Calculated properties

AuAg2Li3F6 [C2/m] | HISS+SOC | V/N 12.3 Å^3/atom